Simulation summary

At the r2SCAN meta-GGA level, PtPd2Fe (P4/mmm) shows a bulk modulus of 206 GPa.
According to r2SCAN meta-GGA, Ru2Fe2Li2O9 (P-3c1) has a bulk modulus of 165 GPa.
At the r2SCAN+rVV10 level, PbRbCl3 (P63/mmc) shows a bulk modulus of 20 GPa.
According to r2SCAN meta-GGA, Nb4C3N (R-3m) has a bulk modulus of 307 GPa.
At the r2SCAN+U level, MnPoO3 (R-3) shows a bulk modulus of 57 GPa.
At the r2SCAN+rVV10 level, Li5AsO (C2/m) shows a bulk modulus of 46 GPa.
At the r2SCAN meta-GGA level, RaMn2N2 (P-3m1) shows a bulk modulus of 90 GPa.
At the r2SCAN meta-GGA level, HgLiNaO2 (Cccm) shows a bulk modulus of 43 GPa.
At the r2SCAN+rVV10 level, Mn3LiNaRbP3 (P4mm) shows a bulk modulus of 37 GPa.
According to r2SCAN+U, CrNa3O4 (Pmn21) has a bulk modulus of 51 GPa.
According to r2SCAN meta-GGA, ReWB4 (P-6m2) has a bulk modulus of 337 GPa.
According to r2SCAN meta-GGA, NbAcO4 (I41/a) has a bulk modulus of 110 GPa.